DFT results

| Formula | Case | Method | Remark | Result |
|---|---|---|---|---|
| SnS-type monolayer SnSiS2 with Si and S in the upper half and Sn and S in the lower half | energy-minimized from a polar starting model | r2SCAN | not checked against measurements; another form is lower than the polar one | valence band edge referenced to the upper vacuum level -5.859 eV; CB edge position vs. top vacuum level -4.636 eV |
| bilayer of GaSe-type Ga2SSe (S-Ga-Ga-Se from the bottom) on HfS2 in AbC AbbA stacking | stacking written from the bottom layer up, anion sites capitalized, lattice mismatch fully accommodated by strain | rev-vdW-DF2 | not checked against measurements | valence band edge referenced to the upper vacuum level -6.004 eV; CB edge position vs. top vacuum level -5.060 eV |
| an SnS-type monolayer of Sn2SSe (Sn and S above, Sn and Se below) | relaxed from a polar start | r2SCAN | not checked against measurements | valence band edge referenced to the upper vacuum level -4.848 eV; CB edge position vs. top vacuum level -3.211 eV |
| a bilayer of SnSSe (S-Sn-Se from the bottom) on ZrSe2 in AbC AbC stacking | sites lettered from the bottom, anions in capitals, strained to a common lattice | optB86b-vdW | not checked against measurements | valence band edge referenced to the upper vacuum level -5.498 eV; CB edge position vs. top vacuum level -5.313 eV |
| α-In2Se3-type In2S3 bilayer with AcBbA BcCaB stacking and the fourfold-coordinated cations of both layers next to the interface | strain: -4% biaxial, stacking order: bottom → top, anions: uppercase | optB86b-vdW | not checked against measurements; a layer's own planes slip at some shifts, so it may keep its form only by symmetry | valence band edge referenced to the upper vacuum level -6.888 eV; CB edge position vs. top vacuum level -5.989 eV |
| bilayer WSSe with the Se–Se interface (S–W–Se/Se–W–S) and AbA BcB stacking | P = 1 GPa along the layer normal, ABC notation starting at the bottom, uppercase for anion sites | LDA | not checked against measurements | valence band edge referenced to the upper vacuum level -5.860 eV; CB edge position vs. top vacuum level -4.503 eV |
| 5-layer MoSe2 stack with stacking sequence AbA CaC BcB CaC AbA from bottom to top | site order: bottom to top, uppercase = anion | r²SCAN+rVV10 | not checked against measurements | E_VBM(Γ) − E_vac (top side) -5.285 eV; share of the VBM partial charge density in layer 1 from the bottom 8 %; share of the VBM partial charge density in layer 2 from the bottom 27 %; share of the VBM partial charge density in layer 3 from the bottom 30 %; share of the VBM partial charge density in layer 4 from the bottom 27 %; share of the VBM partial charge density in layer 5 from the bottom 8 % |
| 6-layer stack of BN in Ab Bc Ab Ca Bc Ca stacking | site order: bottom to top, uppercase = anion | rev-vdW-DF2 | not checked against measurements | valence band edge referenced to the upper vacuum level -5.952 eV; CB edge position vs. top vacuum level -1.925 eV |